Calculated properties

A Zn atom (with a share of the trapped electrons; neighbours O at 1.95, 1.95 and 2.07 Å; nearest metal In at 2.68 Å; 1.95 Å from the defect) at an O vacancy (charge 0; the missing O was bonded to 2 In and 2 Zn; nearest metals In at 1.2 Å, Zn at 2.0 Å, In at 2.5 Å, Zn at 2.7 Å and Zn at 3.6 Å) in amorphous In-Zn-O with In:Zn = 1:5 was studied in LAK on r2SCAN geometries (remark: such values missed their lab check; a learned potential made the glass), where its nuclear quadrupole coupling constant C_Q of ⁶⁷Zn equals 18.7 MHz and its asymmetry parameter η of the electric field gradient tensor equals 0.73.